Q: What does MACE-MPA-0+D3(BJ) (machine-learned potential) give for ordered Hg0.5Zn0.5S in P6_3mc (uniaxial strain ε = +1.6% along [11-20])?
A: The strain-induced change in total energy is 0.958 meV atom⁻¹ and the σ (uniaxial, tension positive) is 0.846 GPa.

Task: estimate the DFT-LDA result for SrMg4Hf in P-6m2.
Answer: theoretical E_gap 0.00 eV

Task: estimate the GGA-PBEsol result for ordered Mg0.2Hg0.8Te in I-4m2 (strained +2.25% in shear between [110] and [001]).
Answer: mean nearest-neighbour distance 2.808 Å, minimum first-shell coordination distance d_min of Mg 2.784 Å and longest Mg–neighbour distance in the first coordination sphere 2.795 Å

Q: What does PBE+D3(BJ) give for WMo2TiSe8 in P-6m2?
A: The mass per unit volume is 7.303 g/cm3, the mean nearest-neighbour distance is 2.533 Å, the lattice parameter along the a axis is 3.314 Å, the lattice constant c is 25.23 Å and the ⟨d⟩ from the Ti site to its 6 NNs is 2.528 Å.

Q: What does PBE+D3(BJ) give for HfAsI in P3m1 ((0001) plane strained biaxially by -2%)?
A: The total (electronic + ionic) dielectric constant is 21.4.

Q: What does MACE-MPA-0 (machine-learned potential) give for KLaHf2O6 in Fm-3m?
A: The bulk modulus K is 166 GPa.

Task: estimate the GGA-PBEsol result for Ga2AlAs3 in I-4m2.
Answer: V/N 22.8 A^3/atom

Q: What does MACE-MPA-0 (machine-learned potential) give for CaCdCo4O8 in F-43m (pressurized to 20 GPa)?
A: The V/N is 10.1 A^3/atom.

Q: What does GGA-PBEsol give for LuYOsZn in F-43m (remark: doubtful)?
A: The ΔEf is -0.31 eV/atom.

Q: What does PBE0@PBE give for Zn2SnSiO6 in R3 ((0001) plane strained biaxially by -2.4%)?
A: The theoretical E_gap is 5.39 eV.

Task: estimate the PBE+D3 result for Zn3SeTe2 in P3m1.
Answer: me* 0.08 m0

Task: estimate the HSE06@PBE result for InGa2AlS6 in R3.
Answer: theoretical E_gap 2.03 eV